crystal & space group & method & remark & E_f [eV per atom] \\
\hline
Ca1 Cu1 Ga1 La1 & F-43m, no. 216 & rSCAN & doubtful: it includes the strain energy of another functional's geometry & -0.35 \\
ordered Zn₁.₅Cd₀.₅GaPN₄ & P1, no. 1 & PBEsol & - & -0.45 \\
ordered Mg₀.₆Zn₀.₄Se & C2/m, no. 12 & PBEsol & - & -0.90 \\
C1 Sn3 & P6₃mc, no. 186 & r²SCAN & - & 0.59 \\
Ga1 Ti2 Zn1 & I4/mmm, no. 139 & r²SCAN & - & -0.40 \\
Bi1 C2 Lu4 Sn1 & P-6m2, no. 187 & AM05 & - & -0.62 \\
Hf1 Mo3 Nb2 & Amm2, no. 38 & HSE06 & - & 0.02 \\
Al2 Co3 Nb1 & P4/mmm, no. 123 & SevenNet-0 (machine-learned potential) & - & -0.47 \\
Ba1 O8 Pt4 & R-3m, no. 166 & LDA & - & -1.13 \\
Nb5 Ru3 & P4/mmm, no. 123 & HSE06 & doubtful: it includes the strain energy of another functional's geometry & -0.29 \\
Ge2 Ta1 Ti2 Zr1 & P4mm, no. 99 & PET-OMat-S (machine-learned potential) & - & -0.59 \\
Mg6 N1 Si2 & Fm-3m, no. 225 & PET-OMAD-S (machine-learned potential) & - & -0.27 \\